Calculated properties

Compound, Symmetry, Functional, Elastic shear modulus [GPa], Tensile modulus [GPa], measured
La7Ni16, I-42m, DFT (PBEsol), 32, 88, -
AlZr12Sn2RuO32, Fmm2, r2SCAN meta-GGA, 48, 133, -
L12 FePd3, Pm-3m, r2SCAN meta-GGA, 73, 195, -
MoRuSi, Pnma, r2SCAN meta-GGA, 85, 230, -
TaNiBe, P4/nmm, r2SCAN meta-GGA, 83, 218, -
C15 TaCo2, Fd-3m, r2SCAN meta-GGA, 101, 264, -
HfZr2Si, P42/n, r2SCAN meta-GGA, 66, 167, -
Si4B2O11, P-1, r2SCAN+rVV10, 17, 44, -
TiTc, Pm-3m, r2SCAN meta-GGA, 73, 196, -
Ba4Zn4Ge19, I-43m, r2SCAN meta-GGA, 46, 110, "Ba4Zn4Ge19 (Pm-3n): Young's modulus = 100 GPa (298 K, resonant ultrasound spectroscopy)"
B3AsO6, P213, r2SCAN+rVV10, 2, 5, -
Li7Cd5GaGe3O16, P1, r2SCAN meta-GGA, 34, 90, -
RbNaAl2Si2, Pmma, r2SCAN meta-GGA, 15, 37, -
Mo6Ni16As7, Fm-3m, r2SCAN meta-GGA, 77, 205, -
LaSc7Au8Ge8, P3m1, r2SCAN meta-GGA, 46, 121, -
W3MoZn4Al8, P21/m, r2SCAN+D4, 116, 281, -
Zr3Si2As4, Pmm2, r2SCAN meta-GGA, 72, 181, -
UBC, Cmcm, r2SCAN meta-GGA, 142, 339, -
Ag6Mn5FeF36, P-1, r2SCAN+U, 12, 33, -
CsBa24O24, Cmmm, r2SCAN+rVV10, 11, 28, -
SrZr2N3, P-3m1, r2SCAN meta-GGA, 134, 325, -
KPaHf2N4, R3m, r2SCAN meta-GGA, 82, 207, -
Ti7Al13, P4/mmm, r2SCAN meta-GGA, 81, 197, -
double perovskite La2MgMnO6, -, r2SCAN+U, 90, 227, -
Hf14Ge3N12, P-6m2, r2SCAN meta-GGA, 124, 315, -
CdI2-type SnSe2, -, r2SCAN+rVV10, 20, 49, -
B19 MoIr, Pmma, r2SCAN meta-GGA, 184, 465, -
Ge(SeO3)2, Pa-3, r2SCAN+rVV10, 46, 112, -
PbLaRhTiO6, Pc, r2SCAN meta-GGA, 68, 183, -
CsKMg2F6, Cmcm, r2SCAN+rVV10, 33, 84, -
Lu2(CN2)3, C2/m, r2SCAN meta-GGA, 23, 63, -
Ga8BiAs7, F-43m, r2SCAN+rVV10, 43, 108, -